Simulation summary

gaseous MoCl3(PMe3)2⁺, triplet, cation of: trichlorobis(trimethylphosphine)molybdenum by ωB97X-D3(BJ) → Hirshfeld charge of the molybdenum atom 0.51 e, q_Hirshfeld per Cl atom -0.11 e, Hirshfeld charge on each trimethylphosphine ligand 0.41 e, Hirshfeld spin population ρ_spin(Mo) 1.60, Hirshfeld N_α − N_β for each Cl atom 0.10, Hirshfeld spin population on each trimethylphosphine ligand 0.05
gaseous MoCp(CO)2, name: dicarbonyl(cyclopentadienyl)molybdenum by ωB97X-D3(BJ) → Hirshfeld charge of the molybdenum atom 0.38 e, net Hirshfeld charge on the C₅H₅ ligand -0.06 e, Hirshfeld charge q(CO) of each carbonyl ligand -0.16 e, Hirshfeld spin population ρ_spin(Mo) 0.73, integrated spin density on the cyclopentadienyl moiety (Hirshfeld partitioning) 0.09, Hirshfeld spin density on each carbonyl ligand 0.09